UppASD gives rhombohedral lanthanum nickel manganese oxide a Curie temperature by spin Monte Carlo of 619 K. When La2NiMnO6 (B-site ordered perovskite) is measured, the Curie temperature is 280 K.